DFT results

low-density amorphous InGaZnO4 (5.53 g/cm³), In atom (bonded to 5 O; 2.94 Å from the defect) at interstitial H (charge -1; as H on metal; nearest metals In at 1.7 Å, Ga at 2.9 Å, In at 2.9 Å, Ga at 3.4 Å and Ga at 3.5 Å); r2SCAN meta-GGA (remark: not checked against measurements; a learned potential made the glass; usually not the lowest form at this charge; includes a lasting rearrangement of the glass; without the cell's charged background, about 0.2 eV higher per unit of positive charge; with the core hole its sign may differ); initial-state In 1s binding-energy shift (relative to its element's mean in the defect-free film): 0.51 eV; initial-state In 1s binding-energy shift (relative to the same atom without the defect): 0.09 eV
amorphous In-Ga-Zn oxide (In:Ga:Zn = 5:1:3), In atom (bonded to 5 O; 3.45 Å from the defect) at interstitial H (charge -1; as H on metal; nearest metals In at 1.8 Å, Ga at 2.0 Å, Ga at 2.6 Å, Zn at 2.8 Å and In at 3.4 Å); r2SCAN meta-GGA (remark: not checked against measurements; a learned potential made the glass; usually not the lowest form at this charge; without the cell's charged background, about 0.2 eV higher per unit of positive charge; with the core hole its sign may differ); initial-state In 1s binding-energy shift (relative to its element's mean in the defect-free film): 0.14 eV; initial-state In 1s binding-energy shift (relative to the same atom without the defect): -0.02 eV
amorphous In-Ga oxide (In:Ga = 1:2), In atom (bonded to 5 O; 3.14 Å from the defect) at an O vacancy holding two H (charge +2; as one H on metal and a hydroxyl; the missing O was bonded to 1 In and 2 Ga; nearest metals Ga at 1.8 Å, In at 2.1 Å, Ga at 2.2 Å, In at 3.3 Å and Ga at 3.6 Å); r2SCAN meta-GGA (remark: not checked against measurements; a learned potential made the glass; the structure isn't a minimum in HSE06; without the cell's charged background, about 0.2 eV higher per unit of positive charge; with the core hole its sign may differ); initial-state In 1s binding-energy shift (relative to its element's mean in the defect-free film): 0.23 eV; initial-state In 1s binding-energy shift (relative to the same atom without the defect): -0.05 eV
amorphous indium gallium zinc oxide with an atomic ratio of In:Ga:Zn = 3:1:2, In atom (with a share of the trapped electrons; neighbours O at 2.07, 2.22 and 2.39 Å; nearest metal Zn at 2.75 Å; 1.7 Å from the defect) at an O vacancy (charge 0; the missing O was bonded to 1 In, 2 Ga and 1 Zn; nearest metals In at 1.7 Å, Ga at 2.0 Å, Zn at 2.1 Å, Ga at 2.2 Å and In at 3.7 Å); r2SCAN meta-GGA (remark: not checked against measurements; a learned potential made the glass; it may ionize in a larger cell; with the core hole its sign may differ); initial-state In 1s binding-energy shift (relative to its element's mean in the defect-free film): 0.16 eV; initial-state In 1s binding-energy shift (relative to the same atom without the defect): -0.05 eV
amorphous indium gallium zinc oxide with an atomic ratio of In:Ga:Zn = 4:2:3, In atom (bonded to 5 O and 1 H; to 6 O without the defect; 1.92 Å from the defect) at an O vacancy holding one H (charge +1; as H on metal; the missing O was bonded to 2 In and 1 Ga; nearest metals Ga at 1.6 Å, In at 2.1 Å, In at 2.9 Å, In at 3.1 Å and Ga at 3.2 Å); r2SCAN meta-GGA (remark: not checked against measurements; a learned potential made the glass; without the cell's charged background, about 0.2 eV higher per unit of positive charge; with the core hole its sign may differ); initial-state In 1s binding-energy shift (relative to its element's mean in the defect-free film): 0.49 eV; initial-state In 1s binding-energy shift (relative to the same atom without the defect): 0.43 eV
amorphous indium-gallium oxide (1:1 In:Ga), In atom (bonded to 4 O; to 6 O without the defect; 3.62 Å from the defect) at interstitial H (charge -1; as a hydroxyl; nearest metals Ga at 2.4 Å, In at 2.6 Å, In at 2.7 Å, Ga at 2.8 Å and Ga at 2.9 Å); r2SCAN meta-GGA (remark: not checked against measurements; a learned potential made the glass; the structure isn't a minimum in HSE06; metals trap two of the electrons, and in HSE06 such forms are almost never as stable as charge +1; includes a lasting rearrangement of the glass; without the cell's charged background, about 0.2 eV higher per unit of positive charge; with the core hole its sign may differ); initial-state In 1s binding-energy shift (relative to its element's mean in the defect-free film): 0.12 eV; initial-state In 1s binding-energy shift (relative to the same atom without the defect): 0.53 eV
amorphous indium gallium zinc oxide with an atomic ratio of In:Ga:Zn = 4:1:1, In atom (bonded to 5 O; 3.81 Å from the defect) at interstitial H (charge -1; as H on metal; nearest metals Zn at 1.7 Å, In at 2.1 Å, Ga at 2.2 Å, In at 3.2 Å and In at 3.7 Å); r2SCAN meta-GGA (remark: not checked against measurements; a learned potential made the glass; usually not the lowest form at this charge; includes a lasting rearrangement of the glass; without the cell's charged background, about 0.2 eV higher per unit of positive charge; with the core hole its sign may differ); initial-state In 1s binding-energy shift (relative to its element's mean in the defect-free film): 0.15 eV; initial-state In 1s binding-energy shift (relative to the same atom without the defect): 0.26 eV
amorphous indium gallium zinc oxide with an atomic ratio of In:Ga:Zn = 2:3:1, In atom (bonded to 6 O; 2.69 Å from the defect) at interstitial H (charge +1; as a hydroxyl; nearest metals In at 2.7 Å, In at 2.8 Å, In at 2.9 Å, In at 2.9 Å and In at 3.0 Å); r2SCAN meta-GGA (remark: not checked against measurements; a learned potential made the glass; without the cell's charged background, about 0.2 eV higher per unit of positive charge; with the core hole its sign may differ); initial-state In 1s binding-energy shift (relative to its element's mean in the defect-free film): 0.22 eV; initial-state In 1s binding-energy shift (relative to the same atom without the defect): 0.33 eV
amorphous In-Ga oxide (In:Ga = 3:1), In atom (neighbours O at 2.17, 2.19, 2.22, 2.23, 2.23, 2.41 and 2.44 Å; nearest metal In at 3.26 Å; 2.81 Å from the defect) at interstitial H (charge +1; as a hydroxyl; nearest metals In at 2.7 Å, In at 2.8 Å, In at 2.8 Å, Ga at 3.0 Å and In at 3.2 Å); r2SCAN meta-GGA (remark: not checked against measurements; a learned potential made the glass; includes a lasting rearrangement of the glass; without the cell's charged background, about 0.2 eV higher per unit of positive charge; with the core hole its sign may differ); initial-state In 1s binding-energy shift (relative to its element's mean in the defect-free film): -0.02 eV; initial-state In 1s binding-energy shift (relative to the same atom without the defect): 0.19 eV
In2O3 in the amorphous phase, In atom (bonded to 6 O; 3.75 Å from the defect) at interstitial H (charge +1; as a hydroxyl; nearest metals In at 2.6 Å, In at 2.6 Å, In at 2.7 Å, In at 3.1 Å and In at 3.3 Å); r2SCAN meta-GGA (remark: not checked against measurements; a learned potential made the glass; without the cell's charged background, about 0.2 eV higher per unit of positive charge; with the core hole its sign may differ); initial-state In 1s binding-energy shift (relative to its element's mean in the defect-free film): 0.05 eV; initial-state In 1s binding-energy shift (relative to the same atom without the defect): 0.04 eV
amorphous indium gallium zinc oxide with an atomic ratio of In:Ga:Zn = 2:1:1, In atom (bonded to 6 O; 3.62 Å from the defect) at an O vacancy holding one H (charge -1; as H on metal; the missing O was bonded to 2 In and 2 Zn; nearest metals Zn at 1.5 Å, In at 2.1 Å, In at 2.2 Å, Zn at 2.4 Å and In at 3.4 Å); r2SCAN meta-GGA (remark: not checked against measurements; a learned potential made the glass; it may ionize in a larger cell; metals trap two of the electrons, and in HSE06 such forms are almost never as stable as charge +1; without the cell's charged background, about 0.2 eV higher per unit of positive charge; with the core hole its sign may differ); initial-state In 1s binding-energy shift (relative to its element's mean in the defect-free film): 0.09 eV; initial-state In 1s binding-energy shift (relative to the same atom without the defect): -0.04 eV
amorphous indium gallium zinc oxide with an atomic ratio of In:Ga:Zn = 3:1:1, In atom (bonded to 5 O; 3.99 Å from the defect) at an O vacancy (charge 0; the missing O was bonded to 3 In; nearest metals In at 1.7 Å, In at 2.0 Å, In at 2.6 Å, Zn at 3.3 Å and In at 3.6 Å); r2SCAN meta-GGA (remark: not checked against measurements; a learned potential made the glass; with the core hole its sign may differ); initial-state In 1s binding-energy shift (relative to its element's mean in the defect-free film): -0.07 eV; initial-state In 1s binding-energy shift (relative to the same atom without the defect): 0.11 eV
amorphous In-Ga-Zn oxide (In:Ga:Zn = 1:2:1), In atom (bonded to 6 O; 3.45 Å from the defect) at interstitial H (charge -1; as H on metal; nearest metals Ga at 1.6 Å, Zn at 2.1 Å, Ga at 2.7 Å, Ga at 3.1 Å and Ga at 3.2 Å); r2SCAN meta-GGA (remark: not checked against measurements; a learned potential made the glass; usually not the lowest form at this charge; includes a lasting rearrangement of the glass; without the cell's charged background, about 0.2 eV higher per unit of positive charge; with the core hole its sign may differ); initial-state In 1s binding-energy shift (relative to its element's mean in the defect-free film): -0.29 eV; initial-state In 1s binding-energy shift (relative to the same atom without the defect): -0.12 eV
amorphous indium gallium zinc oxide with an atomic ratio of In:Ga:Zn = 2:2:1, In atom (bonded to 5 O; to 6 O without the defect; 3.87 Å from the defect) at interstitial H (charge -1; as H on metal; nearest metals Zn at 1.9 Å, In at 1.9 Å, In at 2.1 Å, In at 3.2 Å and In at 3.3 Å); r2SCAN meta-GGA (remark: not checked against measurements; a learned potential made the glass; usually not the lowest form at this charge; without the cell's charged background, about 0.2 eV higher per unit of positive charge; with the core hole its sign may differ); initial-state In 1s binding-energy shift (relative to its element's mean in the defect-free film): 0.19 eV; initial-state In 1s binding-energy shift (relative to the same atom without the defect): 0.00 eV
amorphous indium gallium zinc oxide with an atomic ratio of In:Ga:Zn = 1:1:2, In atom (bonded to 6 O; 3.83 Å from the defect) at an O vacancy (charge +2; the missing O was bonded to 3 In and 1 Zn; nearest metals In at 2.1 Å, In at 2.2 Å, Zn at 2.4 Å, In at 2.8 Å and Zn at 3.5 Å); r2SCAN meta-GGA (remark: not checked against measurements; a learned potential made the glass; includes a lasting rearrangement of the glass; without the cell's charged background, about 0.2 eV higher per unit of positive charge; with the core hole its sign may differ); initial-state In 1s binding-energy shift (relative to its element's mean in the defect-free film): 0.06 eV; initial-state In 1s binding-energy shift (relative to the same atom without the defect): 0.34 eV
amorphous indium gallium zinc oxide with an atomic ratio of In:Ga:Zn = 3:2:1, In atom (neighbours O at 2.10, 2.16, 2.17 and 2.21 Å; H at 1.81 Å; nearest metal In at 3.26 Å; 1.81 Å from the defect) at an O vacancy holding two H (charge 0; as two H on metals; the missing O was bonded to 2 In, 1 Ga and 1 Zn; nearest metals Zn at 1.9 Å, Ga at 2.1 Å, In at 2.5 Å, In at 3.1 Å and In at 3.6 Å); r2SCAN meta-GGA (remark: not checked against measurements; a learned potential made the glass; with the core hole its sign may differ); initial-state In 1s binding-energy shift (relative to its element's mean in the defect-free film): -0.04 eV; initial-state In 1s binding-energy shift (relative to the same atom without the defect): -0.39 eV